Q: What does r2SCAN give for the recoil ejection of O from the surface of fluorinated monoclinic HfO$_2$($\bar{1}$11) surface with 18.3 F atoms per nm² (PKA: O with 4 O–Hf bonds to the surface, depth from topmost atom: 2.94 Å, direction: outward normal, cell: 1.31 nm², temperature: 0 K) (remark: not checked against measurements)?
A: The energy to remove a neutral O atom to infinity without relaxation is 9.63 eV.